Computed values

| Compound | Symmetry | System | Theory | γ_surf [J m⁻²] |
|---|---|---|---|---|
| KH2NiPO5 | Pmn21 | (100) surface, 8.3 Å film | HSE | 0.49 |